According to r2SCAN+rVV10, an AlCoF6(10-10) slab [R-3] (4.3 Å film) (remark: doubtful: it includes the strain energy of another functional's geometry) has a surface energy σ of 0.51 J/m2.

According to PBEsol, a MoPt5(10-10) slab [P-62m] (16.6 Å film) has a vacuum work function of 5.38 eV.

According to PBEsol, a neutral Cr vacancy in CrIr3 [P63/mmc] (24-atom cell) has a DOS near EF (about ±0.4 eV) of 0.780 states/eV per atom and a largest single-site spin moment (m_max) of 0.000 μ_B.

According to PBEsol+SOC, PbFCl-type CeClO [P4/nmm] has a DOS near EF (about ±0.4 eV) of 2.245 states/eV per atom, a largest single-site spin moment (m_max) of 0.881 μ_B and a maximum magnitude of the site-projected orbital moment of 1.161 μ_B.

At the LDA level, a neutral Pd vacancy in Y3Pd2Si3 [P21/m] (32-atom cell) shows a DOS near EF (about ±0.4 eV) of 0.500 states/eV per atom.

According to vdW-DF-cx, the (11-20) surface of NaAgCdSe2 [P3m1] (6.5 Å film) has a VBM depth below vacuum of 4.88 eV.

At the HSE06 level, a neutral F interstitial in ZnNbF6 [P312] (24-atom cell) (remark: doubtful: the run may have ended in a false, metastable or unconverged electronic or spin state) shows a DOS near EF (about ±0.4 eV) of 0.291 states/eV per atom.

According to PBEsol+DMFT, IrNi6Cu2Ag3 [Immm] has a maximum long-time d-shell magnetic moment in the paramagnetic phase of 0.340 μ_B, a maximum instantaneous local moment of a d shell of 1.023 μ_B and a mass enhancement factor of 2.034.

According to LDA, S-site Bi (site 8 of 8) in ordered Mg0.25Zn0.75S [P3m1] (12.5% Bi) has a theoretical gap between the highest occupied and lowest unoccupied levels of 0.000 eV.

At the HISS level, a CV3(010) slab [Pnma] (13.1 Å film) shows a vacuum work function of 3.90 eV.

According to r2SCAN, GaTaO4 [C2/m] has a cell volume per atom of 12.6 Å3/atom.

According to mBEEF, Mo3VSe7Te [P3m1] (remark: doubtful: it includes the strain energy of another functional's geometry) has a ΔHf of -0.55 eV atom⁻¹.